Computed values

Crystal; Case; Functional; Remark; log10 of the equilibrium fractional coverage of the molecular (non-dissociated) precursor state at 250 °C, ignoring its reactions
pristine Mo(110); "tetrakis(dimethylamido)hafnium adsorbed on a full inhibitor layer of trimethoxy(propyl)silane (bound by Si(nPr)(OMe)3 → SiC5H13O2* + CH2O* + ½ H2; 2.0 per nm²), less one molecule per cell,, at a gas pressure of 10 Pa, in a 1.54 nm² simulation cell"; transition-state theory on optB88-vdW//r²SCAN+rVV10; "not checked against measurements; with estimated vibrations"; -9.5